Relaxed structures from a DFT study of these cases:
- an O vacancy with added H near the interface of amorphous Al2O3 on amorphous SiO2
- an O vacancy near the interface of amorphous Al2O3 on amorphous SiO2

They can include metastable forms and reference structures, such as a clean host or a free molecule. Learned potentials proposed many of the starting structures, and made any amorphous part.

A periodic cell (Al52HO147Si35, charge -1), relaxed in r2SCAN:
235
Lattice="11 0 0 0 11 0 0 0 24.3453" pbc="T T T"
Al 2.519 2.911 0.145
Al 2.41 8.4 0.051
Al 5.357 0.978 0.153
O 2.887 6.328 0.201
Si 7.142 7.404 0.248
O 4.221 8.663 0.346
O 1.073 1.942 0.367
Si 8.907 5.135 0.408
O 4.089 2.155 0.518
Al 6.007 4.809 0.59
O 2.447 10.271 0.604
Al 0.948 0.196 0.753
Al 10.53 2.788 0.838
O 9.432 1.53 1.149
O 7.656 4.33 1.128
O 6.085 6.533 1.182
Al 9.856 7.753 1.248
O 8.099 8.305 1.245
O 9.553 6.025 1.637
Al 3.895 9.94 1.649
O 1.884 7.988 1.699
O 5.152 0.172 1.754
O 2.651 3.713 1.761
Al 2.397 6.301 1.945
O 5.443 4.107 2.083
Al 4.176 2.949 2.194
O 10.927 3.523 2.388
O 0.656 10.844 2.49
Al 8.513 1.259 2.551
O 10.527 8.529 2.611
Al 7.399 9.088 2.833
O 7.503 10.829 2.782
O 1.177 5.526 2.923
Al 5.441 6.775 2.93
O 5.766 8.483 2.892
Al 1.281 9.168 2.9
Al 7.134 4.102 3.008
Al 10.325 5.13 2.986
O 7.093 2.263 3.098
Al 1.522 3.685 3.195
O 3.696 6.427 3.197
O 3.087 9.838 3.201
Al 5.935 0.852 3.286
O 4.435 1.985 3.634
O 8.767 4.367 3.67
Al 0.347 0.866 3.899
O 9.627 1.351 3.93
O 1.68 1.991 3.869
O 6.384 5.614 3.933
O 8.356 8.348 4.074
O 10.162 6.257 4.31
Al 10.195 7.986 4.336
O 2.785 4.069 4.412
O 1.006 8.505 4.525
Al 3.876 10.251 4.714
O 5.557 10.814 4.702
Al 3.058 5.743 4.821
Al 3.168 2.328 4.985
Al 9.133 5.18 5.338
Al 9.419 2.379 5.367
O 10.882 3.336 5.36
O 0.28 10.884 5.416
O 3.005 0.521 5.59
O 3.579 8.775 5.648
O 4.436 5.695 5.849
Al 6.247 5.935 5.79
Al 7.899 8.221 5.819
O 8.366 3.632 6.026
O 8.03 6.388 6.03
Al 1.882 8.289 6.004
O 2.024 6.551 6.148
O 6.112 7.731 6.115
O 9.841 8.384 6.124
O 7.983 10.054 6.079
Al 6.507 0.016 6.27
Al 9.714 10.424 6.382
Al 1.606 0.136 6.581
O 6.552 1.662 6.618
O 9.513 1.237 6.683
O 3.532 2.952 6.652
O 10.287 5.458 6.712
Al 4.759 8.499 6.925
Al 0.003 3.921 6.992
O 6.127 4.576 7.024
Al 7.136 3.152 7.17
Al 4.368 4.51 7.288
O 5.647 9.95 7.316
O 1.737 9.515 7.35
Al 9.757 6.871 7.609
O 1.281 1.461 7.668
O 1.565 4.218 7.651
Al 1.837 5.923 7.915
O 10.177 10.489 8.108
Al 2.542 2.799 8.239
Al 10.522 1.316 8.295
O 10.131 3.108 8.331
O 0.463 7.031 8.347
O 3.551 5.804 8.381
O 8.736 8.136 8.438
O 4.043 8.665 8.564
O 8.805 5.721 8.834
O 4.296 3.503 8.922
O 7.392 3.301 8.97
Al 2.481 9.389 9.011
Al 5.827 9.52 9.074
Al 8.967 9.727 9.125
Al 9.014 4.053 9.342
O 7.386 10.472 9.281
Al 5.835 3.638 9.833
Al 8.224 7.083 9.849
O 6.455 7.96 9.84
O 5.095 10.996 9.776
O 1.873 2.761 9.904
O 2.446 10.894 9.928
O 10.808 1.051 10.136
O 1.612 5.522 10.106
Al 0.547 6.984 10.14
Al 3.706 5.38 10.186
O 1.842 8.247 10.279
O 5.548 5.244 10.459
Al 6.678 0.603 10.578
O 9.947 7.304 10.728
O 9.6 9.84 10.718
Al 1.562 1.263 10.782
O 9.809 4.066 10.898
O 8.291 1.145 11.075
O 5.901 2.361 11.088
O 3.979 6.917 11.11
Al 4.011 10.823 11.138
Si 9.682 0.353 11.191
Al 1.359 4.005 11.206
Al 5.948 6.932 11.311
O 7.787 6.602 11.496
O 3.196 4.208 11.623
Si 2.877 7.997 11.607
O 3.563 9.362 11.929
O 3.056 1.03 12.033
O 5.756 10.933 12.027
O 0.894 2.376 12.167
O 7.525 3.974 12.198
Si 9.128 4.17 12.381
Si 9.219 7.384 12.438
Si 6.373 2.958 12.584
O 0.792 4.969 12.59
O 10.35 0.451 12.668
O 1.877 7.391 12.708
O 5.816 7.76 12.889
O 8.265 8.7 12.926
H 9.366 5.376 13.144
Si 3.604 4.074 13.213
Si 10.762 1.905 13.272
O 9.546 2.915 13.296
O 5.204 3.856 13.262
Si 1.55 6.012 13.523
Si 5.974 0.314 13.586
O 6.787 1.732 13.562
Si 3.136 1.193 13.665
Si 6.905 8.523 13.789
O 2.956 2.773 13.958
O 3.012 5.375 13.97
O 4.54 0.672 14.227
O 6.582 10.054 14.338
O 2.054 0.247 14.398
O 0.088 1.743 14.847
O 0.687 6.392 14.811
O 7.104 7.745 15.227
Si 1.019 0.652 15.574
Si 10.968 6.542 16.216
O 0.234 10.386 16.155
O 9.795 5.443 16.461
O 10.318 8.008 16.456
O 1.81 1.337 16.787
Si 6.876 7.849 16.811
O 5.396 7.301 17.207
O 1.111 6.324 17.335
O 7.089 9.416 17.312
Si 10.676 9.356 17.264
O 8.143 1.197 17.61
O 7.784 6.734 17.568
O 1.711 3.771 17.661
Si 8.834 5.535 17.77
O 3.208 8.343 17.912
O 8.19 4.027 17.976
Si 1.865 2.239 18.1
O 9.441 9.998 18.065
Si 7.953 10.592 18.072
Si 1.853 5.26 18.264
O 3.413 5.709 18.273
Si 4.224 7.127 18.271
O 0.712 9.005 18.442
Si 8.008 2.528 18.598
O 3.299 2.007 18.825
O 9.74 6.075 19.013
Si 2.205 8.999 18.987
O 0.746 1.742 19.191
O 6.525 2.299 19.25
O 2.627 10.514 19.259
O 7.275 10.769 19.549
O 1.111 5.219 19.719
O 4.728 7.273 19.827
Si 3.329 0.799 19.906
O 9.056 2.426 19.859
O 4.829 0.425 20.233
Si 6.338 0.954 20.159
Si 10.671 5.732 20.295
O 2.341 8.108 20.337
Si 0.799 1.41 20.795
Si 3.678 7.52 21.048
O 9.718 4.7 21.089
O 2.385 1.246 21.173
Si 9.577 3.129 21.239
O 10.975 0.112 21.261
O 0.005 6.818 21.411
O 0.076 2.611 21.592
O 6.649 1.315 21.672
O 3.391 6.195 21.917
O 4.323 8.63 22.031
O 9.951 8.975 22.126
O 8.562 2.827 22.455
Si 10.14 10.516 22.535
Si 0.037 7.872 22.623
O 8.704 0.219 22.747
Si 7.727 1.495 22.844
O 1.552 8.35 22.921
O 2.511 4.059 23.238
Si 3.442 5.362 23.302
Si 5.073 9.132 23.34
O 5.146 10.704 23.377
O 6.487 8.345 23.493
O 4.975 4.908 23.599
O 8.021 6.222 23.874
O 10.902 10.53 23.94
O 10.514 7.382 24.071
O 6.884 1.71 24.199
O 10.023 4.162 24.214

A periodic cell (Al52HO147Si35, net moment 1 μB), relaxed in r2SCAN:
235
Lattice="11 0 0 0 11 0 0 0 24.3453" pbc="T T T"
Al 2.392 8.419 0.035
Al 5.364 0.992 0.128
Al 2.509 2.908 0.131
O 2.885 6.341 0.185
Si 7.13 7.41 0.257
O 4.199 8.699 0.346
O 1.055 1.95 0.37
Si 8.901 5.142 0.408
O 4.082 2.152 0.498
Al 6.002 4.809 0.583
O 2.398 10.295 0.601
Al 0.893 0.212 0.767
Al 10.52 2.794 0.852
O 7.654 4.339 1.136
O 9.448 1.52 1.192
O 6.069 6.534 1.181
Al 9.852 7.76 1.225
O 8.092 8.298 1.261
O 9.556 6.033 1.635
Al 3.852 9.996 1.617
O 5.148 0.187 1.736
O 1.868 7.997 1.683
O 2.652 3.7 1.757
Al 2.392 6.315 1.922
O 5.442 4.096 2.074
Al 4.179 2.933 2.174
O 10.921 3.529 2.406
O 0.625 10.853 2.512
Al 8.513 1.246 2.582
O 10.514 8.522 2.602
O 7.498 10.816 2.798
O 1.19 5.529 2.922
Al 5.437 6.766 2.923
Al 7.415 9.071 2.863
Al 1.263 9.18 2.875
Al 7.136 4.093 2.996
Al 10.328 5.143 2.979
O 5.793 8.457 2.951
O 7.089 2.257 3.1
Al 1.529 3.676 3.177
O 3.688 6.427 3.181
O 3.078 9.858 3.184
Al 5.931 0.848 3.268
O 4.423 1.986 3.634
O 8.764 4.379 3.674
Al 0.327 0.868 3.932
O 1.673 1.982 3.867
O 6.371 5.598 3.932
O 9.598 1.327 3.985
O 8.374 8.343 4.12
O 10.183 6.243 4.331
Al 10.197 7.977 4.328
O 2.751 4.065 4.436
O 0.997 8.525 4.502
Al 3.864 10.266 4.697
O 5.548 10.821 4.691
Al 3.029 5.75 4.782
Al 3.152 2.33 4.985
Al 9.129 5.151 5.328
Al 9.418 2.296 5.457
O 10.904 3.197 5.459
O 0.252 10.882 5.465
O 2.993 0.524 5.603
O 3.558 8.789 5.637
O 4.407 5.691 5.821
Al 6.227 5.924 5.762
Al 7.905 8.2 5.871
O 8.381 3.599 6.049
O 8.027 6.356 6.025
Al 1.861 8.314 5.977
O 1.986 6.572 6.131
O 7.989 10.031 6.097
Al 6.516 0.009 6.231
O 6.108 7.702 6.17
O 9.896 8.348 6.153
Al 9.712 10.354 6.477
Al 1.596 0.144 6.59
O 6.562 1.644 6.637
O 3.518 2.944 6.687
O 10.299 5.408 6.713
O 9.496 1.166 6.793
Al 4.735 8.502 6.907
Al 10.985 3.863 7.047
O 6.101 4.575 7.024
Al 7.117 3.151 7.162
Al 4.332 4.532 7.265
O 5.624 9.969 7.277
O 1.67 9.506 7.355
Al 9.763 6.848 7.561
O 1.256 1.419 7.736
O 1.546 4.208 7.698
Al 1.818 5.926 7.847
O 8.562 8.11 8.227
Al 2.516 2.783 8.261
O 3.533 5.857 8.335
O 10.075 10.399 8.256
Al 10.487 1.256 8.37
O 10.12 3.071 8.411
O 0.411 6.95 8.441
O 3.979 8.76 8.527
O 8.732 5.722 8.767
O 7.37 3.304 8.965
O 4.245 3.589 8.979
Al 2.413 9.39 9.013
Al 5.681 9.6 9.022
Al 8.864 9.571 9.245
Al 8.988 4.065 9.355
Al 7.713 7.031 9.387
O 7.304 10.353 9.396
O 6.162 7.901 9.629
O 5.039 0.128 9.728
Al 5.829 3.643 9.83
O 1.897 2.714 9.947
O 2.414 10.857 9.982
Al 3.699 5.321 10.131
O 1.729 5.447 10.148
O 10.821 0.963 10.215
Al 0.662 6.871 10.214
O 1.885 8.199 10.286
O 5.594 5.271 10.403
Al 6.644 0.644 10.54
Al 1.573 1.233 10.84
O 9.771 4.188 10.905
O 9.553 9.787 10.921
O 8.289 1.158 10.958
O 5.952 2.427 11.123
O 3.983 6.848 11.132
Al 4.005 10.831 11.121
O 7.768 6.708 11.156
Al 5.853 6.941 11.23
O 10.358 7.253 11.235
Si 9.653 0.393 11.26
Al 1.465 3.959 11.262
Si 8.931 7.932 11.51
Si 2.917 7.974 11.608
O 3.274 4.151 11.68
O 3.675 9.315 11.868
O 5.773 10.943 11.969
O 3.061 0.982 12.084
O 0.907 2.368 12.2
O 7.58 4.071 12.303
Si 9.178 4.397 12.408
Si 6.439 3.013 12.622
O 0.843 4.972 12.58
O 10.172 0.614 12.768
O 1.968 7.392 12.759
O 5.991 7.779 12.784
O 8.548 8.374 13.022
H 9.331 5.684 13.059
Si 10.752 2.038 13.332
O 5.27 3.888 13.328
Si 3.664 4.043 13.275
O 9.697 3.222 13.39
Si 6.066 0.282 13.527
O 6.841 1.724 13.528
Si 1.588 6.003 13.542
Si 3.211 1.127 13.719
Si 7.076 8.441 13.764
O 3.071 2.712 14.011
O 3.014 5.325 14.031
O 6.848 10.035 14.142
O 4.628 0.54 14.215
O 2.098 0.233 14.459
O 0.605 6.431 14.73
O 0.134 1.788 14.875
O 7.132 7.731 15.22
Si 1.034 0.668 15.605
O 0.211 10.409 16.146
Si 10.96 6.551 16.186
O 9.786 5.456 16.431
O 10.32 8.021 16.433
O 1.815 1.332 16.829
Si 6.893 7.86 16.813
O 1.144 6.313 17.247
O 5.405 7.335 17.185
O 7.115 9.436 17.266
Si 10.682 9.362 17.259
O 8.168 1.201 17.6
O 7.788 6.738 17.563
O 1.733 3.778 17.654
Si 8.841 5.537 17.756
O 3.234 8.384 17.912
O 8.202 4.03 17.963
Si 1.876 2.256 18.13
O 9.452 9.989 18.076
Si 7.97 10.601 18.065
Si 1.876 5.279 18.226
O 3.43 5.738 18.232
Si 4.239 7.156 18.26
O 0.732 8.994 18.415
Si 8.019 2.531 18.591
O 3.31 2.024 18.849
O 9.762 6.089 18.978
Si 2.215 9.018 18.989
O 0.755 1.776 19.223
O 6.53 2.295 19.225
O 2.6 10.539 19.281
O 7.274 10.767 19.531
O 1.135 5.271 19.679
O 4.741 7.28 19.817
Si 3.332 0.81 19.926
O 9.061 2.432 19.854
Si 6.337 0.954 20.142
O 4.833 0.411 20.219
Si 10.691 5.756 20.265
O 2.354 8.112 20.327
Si 0.811 1.422 20.824
Si 3.687 7.519 21.039
O 9.752 4.71 21.054
O 2.401 1.268 21.198
Si 9.58 3.146 21.231
O 0.01 0.106 21.283
O 0.002 6.849 21.379
O 0.061 2.606 21.622
O 6.642 1.327 21.653
O 3.392 6.193 21.901
O 4.324 8.624 22.033
O 9.926 8.989 22.123
O 8.535 2.879 22.431
Si 10.134 10.527 22.537
Si 0.021 7.886 22.604
O 8.717 0.272 22.72
Si 7.723 1.532 22.818
O 1.533 8.371 22.908
O 2.499 4.067 23.236
Si 3.438 5.365 23.29
Si 5.065 9.144 23.339
O 5.138 10.716 23.361
O 6.479 8.36 23.51
O 4.968 4.907 23.595
O 8.008 6.227 23.88
O 10.5 7.373 24.048
O 10.857 10.515 23.965
O 6.887 1.735 24.181
O 10.013 4.16 24.222

A periodic cell (Al52HO147Si35, charge -1), relaxed in r2SCAN:
235
Lattice="11 0 0 0 11 0 0 0 24.3453" pbc="T T T"
Al 5.34 0.993 0.15
Al 2.373 8.415 0.066
Al 2.473 2.893 0.154
O 2.85 6.333 0.23
Si 7.097 7.418 0.251
O 1.014 1.934 0.352
Si 8.863 5.155 0.417
O 4.18 8.699 0.367
O 4.057 2.153 0.51
Al 5.954 4.822 0.592
O 2.383 10.292 0.604
Al 0.867 0.197 0.762
Al 10.483 2.796 0.836
O 7.609 4.347 1.125
O 9.407 1.52 1.163
O 6.039 6.546 1.182
O 8.058 8.317 1.249
Al 9.816 7.763 1.262
Al 3.832 9.989 1.644
O 5.124 0.183 1.749
O 9.505 6.038 1.651
O 1.849 8.003 1.712
O 2.604 3.676 1.772
Al 2.356 6.319 1.962
O 5.401 4.106 2.079
Al 4.141 2.941 2.193
O 10.888 3.521 2.39
O 0.611 10.845 2.506
Al 8.489 1.262 2.571
O 10.497 8.532 2.624
Al 7.375 9.093 2.848
O 7.475 10.833 2.789
O 1.145 5.519 2.924
Al 5.405 6.779 2.935
O 5.753 8.477 2.931
Al 1.245 9.176 2.913
Al 7.104 4.109 3.003
Al 10.291 5.131 2.984
O 7.064 2.269 3.095
Al 1.481 3.671 3.205
O 3.66 6.431 3.203
O 3.056 9.852 3.206
Al 5.909 0.856 3.285
O 4.406 1.979 3.633
O 8.736 4.375 3.67
Al 0.315 0.854 3.927
O 1.648 1.976 3.877
O 6.356 5.614 3.918
O 9.597 1.346 3.955
O 8.347 8.364 4.087
O 10.142 6.259 4.309
O 2.745 4.06 4.417
Al 10.174 7.985 4.35
O 0.979 8.508 4.537
Al 3.861 10.242 4.72
O 5.54 10.816 4.701
Al 3.025 5.735 4.818
Al 3.141 2.316 4.981
Al 9.118 5.181 5.342
Al 9.415 2.363 5.401
O 10.876 3.321 5.367
O 0.251 10.872 5.448
O 2.982 0.507 5.594
O 3.558 8.768 5.654
O 4.419 5.677 5.818
Al 6.225 5.929 5.772
Al 7.87 8.21 5.818
O 8.375 3.632 6.035
O 8.001 6.383 6.007
Al 1.864 8.284 6.011
O 6.087 7.719 6.131
O 7.973 10.039 6.103
O 2.007 6.548 6.151
O 9.825 8.355 6.16
Al 6.497 0.01 6.263
Al 9.695 10.413 6.447
Al 1.594 0.121 6.597
O 6.563 1.655 6.612
O 3.535 2.934 6.641
O 9.505 1.226 6.723
O 10.294 5.473 6.701
Al 4.73 8.484 6.941
Al 0.006 3.934 6.988
O 6.115 4.565 6.994
Al 7.134 3.153 7.159
Al 4.36 4.503 7.257
O 5.618 9.945 7.293
O 1.706 9.497 7.368
O 1.579 4.214 7.632
Al 9.794 6.897 7.609
O 1.28 1.455 7.675
Al 1.855 5.915 7.925
Al 2.547 2.788 8.222
O 10.174 10.5 8.18
Al 10.531 1.329 8.322
O 10.145 3.116 8.331
O 3.583 5.823 8.336
O 0.48 7.023 8.377
O 8.819 8.166 8.51
O 4.011 8.688 8.579
O 8.789 5.721 8.774
O 7.393 3.32 8.946
O 4.288 3.517 8.906
Al 2.439 9.369 9.042
Al 5.809 9.557 9.047
Al 8.987 9.748 9.239
Al 9.024 4.062 9.339
O 7.383 10.455 9.273
O 5.09 0.103 9.666
O 6.42 7.965 9.749
Al 5.838 3.653 9.801
Al 8.164 7.069 9.765
O 1.907 2.763 9.894
O 2.436 10.895 9.918
O 1.689 5.502 10.042
Al 3.717 5.364 10.14
O 10.85 1.074 10.174
Al 0.566 6.924 10.168
O 5.549 5.254 10.401
O 1.81 8.231 10.359
Al 6.684 0.682 10.465
Al 1.595 1.285 10.795
O 9.944 7.161 10.764
O 8.295 1.292 10.867
O 9.874 4.101 10.868
O 9.539 9.941 10.872
Al 4.042 10.859 11.048
O 5.95 2.419 11.077
O 3.976 6.9 11.075
Si 9.646 0.504 11.206
Al 1.424 4.019 11.19
Al 5.914 6.931 11.222
O 7.71 6.551 11.357
O 3.26 4.181 11.614
Si 2.932 8.007 11.629
O 3.666 9.372 11.814
O 5.823 10.935 11.892
O 3.09 1.014 12.01
O 0.955 2.453 12.176
O 7.68 3.967 12.272
Si 9.232 4.522 12.35
Si 9.262 6.87 12.361
O 0.9 5.131 12.483
Si 6.491 2.973 12.569
O 10.113 0.808 12.724
O 5.847 7.766 12.793
O 2.09 7.47 12.883
H 10.552 7.248 13.011
O 5.318 3.878 13.239
Si 3.712 4.027 13.193
Si 10.773 2.183 13.301
O 8.444 7.976 13.3
O 9.852 3.474 13.445
Si 6.095 0.225 13.459
O 6.848 1.682 13.497
Si 1.674 6.035 13.549
Si 3.243 1.113 13.646
Si 6.955 8.333 13.798
O 3.142 2.696 13.955
O 3.087 5.295 13.976
O 4.639 0.47 14.134
O 6.877 9.976 14.072
O 2.097 0.24 14.373
O 0.171 1.849 14.834
O 0.807 6.284 14.873
O 6.791 7.723 15.3
Si 1.043 0.687 15.52
O 0.18 10.455 16.077
Si 0.035 6.514 16.242
O 10.43 8.01 16.394
O 9.821 5.457 16.47
O 1.868 1.302 16.753
Si 6.789 7.824 16.888
Si 10.68 9.392 17.186
O 7.001 9.407 17.347
O 1.103 6.284 17.428
O 5.395 7.168 17.385
O 7.833 6.769 17.545
O 8.126 1.186 17.589
O 1.615 3.701 17.709
Si 8.843 5.538 17.766
O 8.19 4.027 17.946
O 3.139 8.181 17.903
O 9.393 9.953 17.968
Si 1.841 2.162 18.095
Si 7.92 10.582 18.057
Si 1.806 5.174 18.34
O 3.378 5.579 18.383
Si 4.163 7.01 18.367
O 0.718 9.124 18.386
Si 8.004 2.527 18.57
O 3.262 1.994 18.862
Si 2.2 8.974 18.94
O 9.716 6.043 19.048
O 0.723 1.55 19.131
O 2.799 10.439 19.139
O 6.519 2.31 19.22
O 7.281 10.786 19.551
O 9.051 2.418 19.833
O 1.055 5.139 19.786
Si 3.338 0.741 19.89
O 4.628 7.247 19.915
Si 6.349 0.983 20.158
O 4.842 0.466 20.285
Si 10.621 5.68 20.343
O 2.252 8.146 20.342
Si 0.763 1.329 20.754
O 2.329 1.062 21.142
O 9.64 4.662 21.133
Si 3.559 7.544 21.102
Si 9.615 3.076 21.218
O 10.811 0.158 21.307
O 0.168 2.656 21.447
O 10.979 6.756 21.461
O 6.69 1.388 21.652
O 3.273 6.213 21.958
O 4.227 8.655 22.069
O 9.934 8.931 22.109
O 8.743 2.637 22.499
Si 0.013 7.842 22.641
Si 10.043 10.464 22.569
O 8.557 0.046 22.826
Si 7.732 1.43 22.867
O 1.524 8.339 22.931
O 2.46 4.056 23.264
Si 3.381 5.365 23.326
Si 5.026 9.152 23.351
O 5.133 10.722 23.368
O 6.431 8.346 23.492
O 4.924 4.924 23.597
O 7.985 6.243 23.878
O 10.827 10.493 23.962
O 10.489 7.381 24.096
O 6.866 1.727 24.194
O 9.978 4.18 24.226

A periodic cell (Al52HO147Si35, net moment 1 μB), relaxed in r2SCAN:
235
Lattice="11 0 0 0 11 0 0 0 24.3453" pbc="T T T"
Al 2.38 8.39 0.046
Al 5.343 0.98 0.134
Al 2.488 2.891 0.147
O 2.862 6.32 0.197
Si 7.121 7.4 0.24
O 1.038 1.927 0.371
Si 8.893 5.135 0.407
O 4.188 8.676 0.355
O 4.063 2.141 0.51
Al 5.986 4.797 0.572
O 2.387 10.271 0.606
Al 0.883 0.188 0.767
Al 10.508 2.786 0.845
O 7.64 4.333 1.13
O 9.428 1.518 1.177
O 6.056 6.526 1.163
Al 9.846 7.744 1.233
O 8.084 8.292 1.244
O 9.542 6.019 1.643
Al 3.841 9.974 1.623
O 5.131 0.171 1.74
O 1.852 7.972 1.694
O 2.621 3.682 1.776
Al 2.369 6.288 1.933
O 5.425 4.087 2.063
Al 4.158 2.931 2.182
O 10.909 3.525 2.396
O 0.62 10.831 2.513
Al 8.5 1.254 2.572
O 10.512 8.507 2.608
Al 7.401 9.081 2.824
O 7.487 10.823 2.784
Al 5.414 6.761 2.899
O 5.786 8.451 2.935
Al 1.254 9.155 2.888
Al 7.121 4.097 2.99
Al 10.308 5.127 2.995
O 1.18 5.517 2.966
O 7.075 2.258 3.103
Al 1.498 3.659 3.212
O 3.671 6.417 3.176
O 3.065 9.83 3.191
Al 5.918 0.844 3.265
O 4.409 1.972 3.633
O 8.748 4.365 3.685
Al 0.317 0.836 3.928
O 1.645 1.966 3.904
O 6.354 5.601 3.9
O 9.603 1.344 3.967
O 8.379 8.391 4.089
O 10.155 6.257 4.321
Al 10.184 7.983 4.341
O 2.747 4.045 4.446
O 0.971 8.524 4.533
Al 3.855 10.244 4.701
O 5.537 10.801 4.68
Al 2.997 5.74 4.78
Al 3.155 2.31 4.99
Al 9.121 5.187 5.346
Al 9.419 2.382 5.394
O 10.87 3.358 5.366
O 0.237 10.871 5.469
O 2.986 0.501 5.606
Al 6.207 5.932 5.732
O 3.546 8.775 5.651
O 4.398 5.689 5.786
Al 7.867 8.204 5.794
O 7.975 6.382 5.956
Al 1.856 8.296 5.999
O 8.376 3.64 6.06
O 7.968 10.029 6.119
Al 6.487 0.003 6.226
O 1.985 6.561 6.163
O 6.085 7.719 6.169
O 9.822 8.329 6.204
Al 9.68 10.435 6.466
Al 1.589 0.123 6.6
O 6.542 1.645 6.587
O 9.503 1.248 6.731
O 3.556 2.926 6.678
O 10.286 5.496 6.733
Al 4.713 8.493 6.932
Al 0.027 3.962 6.978
O 6.096 4.578 6.984
Al 7.092 3.148 7.119
Al 4.341 4.543 7.234
O 5.594 9.972 7.277
O 1.67 9.49 7.377
O 1.598 4.228 7.642
Al 9.83 6.948 7.625
O 1.276 1.451 7.695
Al 1.875 5.934 7.93
Al 2.539 2.788 8.228
O 10.119 10.518 8.211
Al 10.517 1.344 8.329
O 10.16 3.146 8.326
O 3.62 5.904 8.302
O 0.462 6.961 8.487
O 8.816 8.16 8.594
O 3.985 8.753 8.568
O 8.646 5.756 8.652
O 7.368 3.295 8.921
O 4.265 3.627 8.963
Al 2.404 9.368 9.048
Al 5.706 9.611 9.022
Al 8.969 4.124 9.193
Al 8.964 9.751 9.299
Al 7.769 7.041 9.448
O 7.322 10.385 9.356
O 5.048 0.15 9.701
O 6.231 7.93 9.66
Al 5.846 3.653 9.814
O 1.955 2.727 9.921
O 1.819 5.447 10.031
O 2.405 10.862 9.977
Al 3.772 5.348 10.088
O 10.83 1.107 10.197
Al 0.675 6.835 10.274
O 5.638 5.286 10.392
O 1.885 8.186 10.352
Al 6.646 0.649 10.514
Al 1.583 1.262 10.825
O 9.716 4.355 10.757
O 8.257 1.216 10.938
O 9.569 9.945 10.902
O 5.926 2.449 11.122
O 4.007 6.849 11.138
Al 4.014 10.848 11.091
Al 1.575 3.991 11.219
O 7.779 6.677 11.168
Al 5.872 6.955 11.241
O 10.304 7.242 11.192
Si 9.667 0.5 11.259
Si 2.959 7.988 11.64
O 3.341 4.16 11.676
O 3.74 9.324 11.827
O 5.789 10.946 11.939
Si 9.168 3.535 12.036
O 3.072 0.973 12.077
O 1.001 2.451 12.203
Si 9.068 6.966 12.179
O 7.639 3.984 12.356
O 0.93 5.153 12.393
Si 6.407 2.998 12.633
O 10.218 0.726 12.774
O 6.009 7.764 12.798
O 2.08 7.47 12.875
H 9.314 5.82 13.047
O 8.587 8.176 13.157
Si 10.842 2.132 13.349
O 5.307 3.947 13.339
Si 3.693 4.035 13.279
Si 6.083 0.238 13.502
O 6.801 1.711 13.54
O 9.94 3.483 13.476
Si 1.622 6.037 13.525
Si 3.243 1.086 13.712
Si 7.098 8.403 13.792
O 3.164 2.675 14.009
O 2.99 5.276 14.047
O 6.931 10.02 14.087
O 4.638 0.439 14.199
O 2.109 0.219 14.452
O 0.579 6.375 14.695
O 0.206 1.835 14.889
O 7.034 7.735 15.265
Si 1.054 0.662 15.602
O 0.189 10.421 16.12
Si 10.949 6.526 16.162
O 9.755 5.459 16.429
O 10.343 8.012 16.396
O 1.845 1.281 16.844
Si 6.846 7.856 16.856
O 1.13 6.27 17.222
O 5.378 7.295 17.237
Si 10.669 9.36 17.226
O 7.057 9.436 17.302
O 8.143 1.197 17.602
O 7.777 6.751 17.585
O 1.702 3.735 17.656
Si 8.821 5.539 17.762
O 3.19 8.336 17.918
O 8.183 4.029 17.971
O 9.421 9.97 18.029
Si 1.87 2.217 18.139
Si 7.946 10.596 18.069
Si 1.845 5.24 18.22
O 3.4 5.693 18.246
Si 4.196 7.116 18.288
O 0.708 9.012 18.399
Si 8.001 2.527 18.595
O 3.3 2.011 18.875
O 9.747 6.082 18.984
Si 2.187 9.004 18.987
O 0.746 1.725 19.224
O 6.516 2.29 19.238
O 2.612 10.514 19.276
O 7.283 10.769 19.55
O 1.107 5.244 19.674
O 4.688 7.254 19.844
Si 3.327 0.785 19.938
O 9.049 2.419 19.853
O 4.83 0.394 20.231
Si 6.332 0.948 20.155
Si 10.67 5.736 20.271
O 2.305 8.108 20.336
Si 0.798 1.391 20.828
O 9.727 4.692 21.058
Si 3.632 7.51 21.057
O 2.385 1.226 21.208
Si 9.572 3.125 21.232
O 10.982 0.089 21.302
O 10.992 6.82 21.391
O 0.061 2.594 21.609
O 6.628 1.323 21.667
O 3.338 6.181 21.916
O 4.281 8.612 22.047
O 9.911 8.961 22.133
O 8.544 2.842 22.443
Si 0.009 7.861 22.613
Si 10.109 10.499 22.552
O 8.686 0.232 22.739
Si 7.711 1.509 22.833
O 1.52 8.35 22.918
O 2.475 4.047 23.25
Si 3.41 5.347 23.297
Si 5.043 9.13 23.342
O 5.117 10.702 23.368
O 6.461 8.35 23.497
O 4.945 4.896 23.588
O 8.003 6.218 23.872
O 10.834 10.487 23.98
O 10.495 7.347 24.058
O 6.868 1.721 24.192
O 10.005 4.155 24.218
